DFT results

With DFT-r2SCAN, we obtain for W on ZnS(001) an energy per unit interface area of 2.02 J/m^2. Calculations on InGaAs$_2$(110) covered by TiAl with DFT-r2SCAN yield an energy per unit interface area of 0.357 J/m^2. Calculations on Nb on AlAs(001) with DFT-r2SCAN yield an energy per unit interface area of 0.633 J/m^2. With DFT-r2SCAN, we obtain for Si(110) covered by PtGa$_2$ an energy per unit interface area of 0.796 J/m^2. With DFT-r2SCAN, we obtain for AlP(001) covered by α-FeSi$_2$ an energy per unit interface area of 1.40 J/m^2. Calculations on Tl on InAs(001) with DFT-r2SCAN yield an energy per unit interface area of 0.561 J/m^2. Calculations on ZnS(110) covered by NiAs with DFT-r2SCAN yield an energy per unit interface area of 1.20 J/m^2. With DFT-r2SCAN, we obtain for ZnS(110) covered by TiC an energy per unit interface area of 0.188 J/m^2. With DFT-r2SCAN, we obtain for the Ag/Fe metal–metal heterointerface a specific interface energy σ$_{int}$ of 0.935 J/m^2 and an ideal work of adhesion of 2.50 J/m^2. With DFT-r2SCAN, we obtain for Lu on AlAs(001) an energy per unit interface area of -2.26 J/m^2. Calculations on Mg on Si(110) with DFT-r2SCAN yield an energy per unit interface area of 0.586 J/m^2. Calculations on GaP(001) covered by ErAs with DFT-r2SCAN yield an energy per unit interface area of 0.704 J/m^2. With DFT-r2SCAN, we obtain for BeTe(110) covered by Hf an energy per unit interface area of 0.379 J/m^2. Calculations on the Au/Ru metal–metal heterointerface with DFT-r2SCAN yield a specific interface energy σ$_{int}$ of 1.06 J/m^2 and an ideal work of adhesion of 2.66 J/m^2. Calculations on SiGe(110) covered by Rh$_2$Si with DFT-r2SCAN yield an energy per unit interface area of 0.403 J/m^2. With DFT-r2SCAN, we obtain for SiGe(001) covered by IrGe an energy per unit interface area of 0.749 J/m^2. Calculations on BP(110) covered by Be with DFT-r2SCAN yield an energy per unit interface area of 2.22 J/m^2. Calculations on In$_2$AsP(110) covered by Cu with DFT-r2SCAN yield an energy per unit interface area of 0.969 J/m^2. With DFT-r2SCAN, we obtain for Ru2Si on InAs(110) an energy per unit interface area of 1.12 J/m^2. With DFT-r2SCAN, we obtain for ZnSe(001) covered by TaSi$_2$ an energy per unit interface area of 1.49 J/m^2. With DFT-r2SCAN, we obtain for SiGe(001) covered by Li an energy per unit interface area of -0.950 J/m^2. With DFT-r2SCAN, we obtain for BeTe(110) covered by Hf$_3$Si$_2$ an energy per unit interface area of 1.06 J/m^2. With DFT-r2SCAN, we obtain for InAs(110) covered by AuGa$_2$ an energy per unit interface area of 0.593 J/m^2. With DFT-r2SCAN, we obtain for Si(110) covered by ScGe an energy per unit interface area of 0.403 J/m^2.